Calculations on a nanosheet of Sb2STe2 in P2/m (thickness of 3 layers) with SG4 yield a conduction band minimum below the vacuum level of 4.65 eV.
With HISS, we obtain for PtTe (101) in P42/mmc (13.6 Å thick layer) a conduction band minimum below the vacuum level of 4.64 eV.
With BLYP, we obtain for PbCO2Cl (110) in C2/m (16.6 Å thick layer) a conduction band minimum below the vacuum level of 3.18 eV.
With r²SCAN, we obtain for the (100) facet of cesium tribromocuprate(II) in I4/mmm (7.3 Å thick layer) a conduction band minimum below the vacuum level of 5.69 eV.
With PBEsol, we obtain for a (110)-oriented slab of K2NiO2 (~11 Å thick, outermost Ni replaced by Fe) a conduction band minimum below the vacuum level of 2.98 eV.
With PBEsol, we obtain for BaBiS2F (100) in P4/nmm (4.2 Å thick layer) a conduction band minimum below the vacuum level of 4.35 eV.
With r²SCAN, we obtain for Ga2GeTe (110) in I-42d (12.6 Å thick layer) a conduction band minimum below the vacuum level of 3.99 eV.
Calculations on digallium tetraiodide (100) in C2 (12.4 Å thick layer) with HSE06 yield a conduction band minimum below the vacuum level of 3.56 eV.
Calculations on the (010) surface of In3Al2N2P3 in Imm2 (3.8 Å film) with PBEsol yield a conduction band minimum below the vacuum level of 4.21 eV.
Calculations on arsenopyrite-type FeAsSe (010) (14.5 Å thick layer) with HISS yield a conduction band minimum below the vacuum level of 4.65 eV.
Calculations on a (010)-oriented slab of cadmium germanium nitride (thickness t ≈ 14 Å (ordered-cell indices), Mg substitution at the outermost Cd sites) with r²SCAN yield a conduction band minimum below the vacuum level of 4.23 eV.
Calculations on a sheet of SnSSe in P2/m (1 layer) with TASK yield a conduction band minimum below the vacuum level of 4.84 eV.
With HSE12s, we obtain for a nanosheet of Sc2CF2 in P-3m1 (thickness of 4 layers) a conduction band minimum below the vacuum level of 3.39 eV.
With r²SCAN, we obtain for a sheet of GeTe in P3m1 (3 layers) (remark: doubtful) a conduction band minimum below the vacuum level of 4.37 eV. Measurements on GeTe (R3m) find an electron affinity of 4.2 eV (2e+20 carriers per cm³, from Al-Al2O3-GeTe junction, tunnelling).
Calculations on the (11-20) surface of Hf2ZrSiC4 in P3m1 (8.7 Å film) with HSE12s yield a conduction band minimum below the vacuum level of 2.40 eV.
Calculations on potassium trichloride (001) in P-1 (22.8 Å thick layer) with HSEsol yield a conduction band minimum below the vacuum level of 4.18 eV.
Calculations on ZnSb2 (100) in P21/c (9.8 Å thick layer) with MS-PBEl yield a conduction band minimum below the vacuum level of 3.64 eV.
Calculations on the (111) facet of vacancy-ordered double perovskite cesium hexachlorotellurate(IV) (18.1 Å thick layer) with optB88-vdW yield a conduction band minimum below the vacuum level of 3.58 eV.
With r²SCAN, we obtain for lanthanum orthovanadate (100) in P4/nbm (5.7 Å thick layer) a conduction band minimum below the vacuum level of 3.67 eV.
Calculations on ZnVO3 (100) in Pnma (5.1 Å thick layer) with r²SCAN yield a conduction band minimum below the vacuum level of 4.10 eV.
With LDA, we obtain for AlBP2 (100) in Pmn21 (15.5 Å thick layer) a conduction band minimum below the vacuum level of 4.15 eV.
With r²SCAN, we obtain for the (101) surface of BeAg2I4 in I-42m (16.7 Å film) a conduction band minimum below the vacuum level of 3.15 eV.
With HSE06, we obtain for perovskite sodium iron trifluoride (100) (11.3 Å thick layer) a conduction band minimum below the vacuum level of 2.10 eV.
With WC, we obtain for HfTi2SiO8 (100) in Imm2 (9.6 Å thick layer) a conduction band minimum below the vacuum level of 6.23 eV.